Crystal & Functional & Remark & ρ (insulator) [g/cc] & Optical permittivity of the dielectric \\
\hline
Sm0.7B0.3O1.5/GaN interface & r2SCAN & a learned potential made the glass & 6.052 & 3.505 \\
Hf0.8Ba0.2O1.8/4H-SiC interface & r2SCAN & a learned potential made the glass & 7.847 & 3.742 \\
amorphous ZrO2 on InGaAs2 & r2SCAN & a learned potential made the glass; this method failed its lab check & 5.262 & 4.525 \\
SnTiO4/GaN interface & r2SCAN & a learned potential made the glass & 4.488 & 4.007 \\
amorphous Y2O3 on GaSb & r2SCAN & a learned potential made the glass; this method failed its lab check & 4.997 & 3.810 \\
Ta0.7Y0.3O2.2/4H-SiC interface & r2SCAN & a learned potential made the glass & 6.645 & 3.810 \\
Ta0.9Sc0.1O2.4/Ga2AsP interface & r2SCAN & a learned potential made the glass; this method failed its lab check & 6.589 & 3.896 \\
SiTiO4/1L-WS2 interface & r2SCAN & a learned potential made the glass; this method failed its lab check & 2.429 & 2.849 \\
Zr0.6Al0.4O1.1N0.47/4H-SiC interface & r2SCAN & a learned potential made the glass & 4.588 & 4.735 \\
amorphous Si0.9Al0.1O1.95 on InGaAs2 & r2SCAN & a learned potential made the glass; this method failed its lab check & 2.259 & 2.162 \\
Hf0.7Ge0.3O1.45N0.36/4H-SiC interface & r2SCAN & a learned potential made the glass & 7.678 & 4.184 \\
amorphous Zn0.6Y0.4O1.2 on monolayer WS2 & r2SCAN & a learned potential made the glass; this method failed its lab check & 5.219 & 3.886 \\
Y0.9Al0.1O1.5/GaN interface & r2SCAN & a learned potential made the glass & 4.790 & 3.676 \\
LaO1.09N0.27/Si interface & r2SCAN & a learned potential made the glass; this method failed its lab check & 5.848 & 4.735 \\
BeTiO3/GaN interface & r2SCAN & a learned potential made the glass & 3.005 & 3.863 \\
amorphous Si0.7Al0.3O1.85 on monolayer MoS2 & r2SCAN & a learned potential made the glass; this method failed its lab check & 2.286 & 2.199 \\
Ge0.6Al0.4O1.1N0.47/1L-WS2 interface & r2SCAN & a learned potential made the glass; this method failed its lab check & 3.638 & 3.116 \\
amorphous Ta0.7B0.3O2.2 on 4H-SiC & r2SCAN & a learned potential made the glass & 5.853 & 3.497 \\
amorphous Zr0.6Si0.4O2 on InGaAs2 & r2SCAN & a learned potential made the glass; this method failed its lab check & 3.829 & 3.316 \\
La0.7Si0.3ON0.43/GaN interface & r2SCAN & a learned potential made the glass & 5.388 & 4.391 \\
Ga0.7Ta0.3O1.8/GaN interface & r2SCAN & a learned potential made the glass & 5.686 & 3.416 \\
amorphous Sr0.6La0.4O0.87N0.22 on GaN & r2SCAN & a learned potential made the glass & 4.914 & 4.125 \\
ZrO2/1L-WS2 interface & r2SCAN & a learned potential made the glass; this method failed its lab check & 5.262 & 4.525 \\
Ta0.6Sc0.4O2.1/1L-MoS2 interface & r2SCAN & a learned potential made the glass; this method failed its lab check & 6.029 & 3.941 \\